Calculations on CH2 adsorbed on the clean m-ZrO2(-111) surface (molecular adsorption, coverage 0.75 nm⁻²) with r²SCAN+rVV10 yield a shortest bond from adsorbate C to surface Zr of 2.23 Å, a shortest bond from adsorbate C to surface O of 1.43 Å and a largest change in carbon-hydrogen bond length on adsorption of 0.014 Å.